Simulation summary

| Compound | Symmetry | Case | Theory | Workfunction [eV] | experiment |
|---|---|---|---|---|---|
| TaN | P-62m | (10-10) surface, 12.0 Å film | PBEsol | 4.42 | TaN (phase not stated): work function = 4.3 eV (film, approximate, gate metal) |
| PdSeS | #14 | (001)-oriented surface, 11.6 Å thick film | PBEsol | 4.76 | - |